First-principles data

Formula	Case	Method	Remark	Result
amorphous LaAlO3	reaction Al-O + NH3 → Al-NH2 + H-O of one molecule with one Al-O bond, at one 1.81 Å bond picked as typical, with the attacked Al bonded to 4 O, and the leaving O to 2 Al and 2 La at angles of 94°, 97° and 158° to the bond, in the product	r2SCAN+rVV10	a learned potential made the glass; other bonds change too; the attacked bond doesn't fully break; the search may have missed a lower form	Bader atomic charge Q of the attacked aluminum centre 2.48 e; atoms-in-molecules (AIM) net charge of the leaving oxygen -1.52 e; Bader effective charge of the N atom originating from the molecule -1.56 e; Bader effective charge of the H atom that undergoes transfer 0.62 e
vitreous Al3O3N	reaction Al-N + H2 → Al-H + H-N of one molecule with one Al-N bond, at one 2.04 Å bond picked for a low transition state, with the attacked Al bonded to 1 O and 3 N, and the leaving N to 4 Al at angles of 107°, 110° and 112° to the bond, before the molecule comes	r2SCAN+rVV10	a learned potential made the glass	Bader atomic charge Q of the attacked aluminum centre 2.42 e; atoms-in-molecules (AIM) net charge of the leaving nitrogen -2.37 e
amorphous Al2SiO5	reaction Al-O + H2 → Al-H + H-O of one molecule with one Al-O bond, at one 1.76 Å bond picked as typical, with the attacked Al bonded to 4 O, and the leaving O to 3 Al at angles of 114° and 128° to the bond, in the product	r2SCAN+rVV10	a learned potential made the glass; the attacked bond doesn't fully break	Bader atomic charge Q of the attacked aluminum centre 2.47 e; atoms-in-molecules (AIM) net charge of the leaving oxygen -1.54 e; Bader charge of the molecule-derived attacking H -0.74 e; Bader effective charge of the H atom that undergoes transfer 0.67 e